DFT results

When ordered Hg0.25Zn0.75S [#156] is calculated with DFT-LDA, the CBM effective mass is 0.11 mₑ.